Calculated properties

1. 4H-SiC, (N_C + V_Si) complex, 4H structure, spin-1 center with net charge -1, h site of the C sublattice and k site of the Si sublattice, roughly Cs symmetry: PBEsol on HSE06 geometries sum of C atomic spin populations 1.82 electrons, sum of N atomic spin populations 0.00 electrons, sum of Si atomic spin populations 0.17 electrons